Calculated properties

crystal; space group; functional; remark; formation energy [eV per atom]
LaYRu4; F-43m; HSE06; doubtful: it includes the strain energy of another functional's geometry; -0.2
Ba2Te2SeS3; Fmm2; LDA; doubtful: it includes the strain energy of another functional's geometry; -1.1
monoclinic Mg2Cd4TeSSe4; C2/m; LDA; -; -0.7
cubic Ru4ZrGe3; Im-3m; PBEsol; -; -0.4